DFT results

Task: estimate the HSE06 result for NbTa3 (Immm) (at 8 GPa).
Answer: calculated energy gap 0.0 eV

Task: estimate the PET-MAD-S 1.6+D3(BJ) (machine-learned potential) result for CdHgMgSe3 (Cm).
Answer: ΔEf -0.8 eV atom⁻¹

Q: What does PBEsol give for Mg6La4AgAu (Fmm2)?
A: The density of states within about 0.4 eV of the Fermi energy is 0.842 states/eV per atom, the Voigt–Reuss–Hill shear modulus is 21.16 GPa, the Hill-averaged Young's modulus is 54.33 GPa, the Poisson's ratio (Hill) is 0.284, the longitudinal sound velocity vl (polycrystalline) is 3.598 km/s and the polycrystalline transverse sound velocity is 1.976 km/s.

Task: estimate the LDA result for AlAs2Ga4InSb4 (C2).
Answer: cell volume per atom 27 Å³ per atom

Task: estimate the PBEsol result for Ta3Nb3As3Sb2P (C2) (at 2 GPa).
Answer: lowest ω_opt(Γ) (< 0 if imaginary) 82.55 cm^-1

Task: estimate the r2SCAN result for ILaTe (P4/nmm).
Answer: calculated minimum vertical band gap 0.991 eV

Q: What does PBEsol give for Al5As4In2P3 (R3m) (biaxial ε∥ = +0.5%, (0001) plane)?
A: The cell volume per atom is 23 Å³ per atom.

Task: estimate the r²SCAN+D3(BJ) result for Ga3AlSb2As2 (Pmm2) (remark: doubtful: it includes the strain energy of another functional's geometry).
Answer: ΔEf -0.3 eV atom⁻¹

Q: What does LDA give for Ba2Bi2Mg (Cmc2_1)?
A: The calculated energy gap is 0.4 eV.

Task: estimate the rVV10 result for TeAsI (P21/m).
Answer: calculated energy gap 0.8 eV

Q: What does PBEsol give for KRb2Nb3O9 (P3m1) (remark: doubtful)?
A: The mh* (harmonic average over directions) is 1.679 m_0.

Q: What does PET-OMAD-S (machine-learned potential) give for O8P2SrTa (C2/m) (biaxial ε∥ = +1%, (001) plane) (remark: without LO-TO splitting)?
A: The highest optical phonon frequency at Γ is 1165 cm^-1.

Q: What does HSE06 give for Ca2Au2SeTeF2 (P4mm)?
A: The calculated energy gap is 1.0 eV.

Task: estimate the r²SCAN+SOC result for LaScSbTe (R3m).
Answer: density of states within about 0.2 eV of the Fermi energy 0.478 states/eV per atom and mean carrier speed at the Fermi energy 5.326 10⁵ m/s

Q: What does r²SCAN+D3(BJ) give for Be4OSe3 (Amm2) (remark: without LO-TO splitting)?
A: The highest optical phonon frequency at Γ is 659 cm^-1.

Q: What does vdW-DF2 give for CsNdO2 (R-3m) (at 4 GPa)?
A: The maximum spin magnetic moment on a single atom is 2.850 μ_B.